Computed values

DFT (r2SCAN) run on Co3CuPtNi3 (space group #69) finished: density = 10.98 g/cm³, mean distance to the nearest neighbour = 2.487 Å, lattice constant a = 7.315 Å, lattice constant b = 7.361 Å, lattice constant c = 13.74 Å, mean distance from the Cu site to its 12 nearest neighbours = 2.526 Å
hybrid DFT (HSE06) run on PtIn3 (space group I4/mmm) (remark: doubtful: the cell is unstable against strain in DFT) finished: elastic constant C11 = 80.84 GPa, elastic constant C12 = 91.43 GPa, elastic constant C13 = 63.76 GPa, elastic constant C33 = 115.2 GPa, elastic constant C44 = -26.15 GPa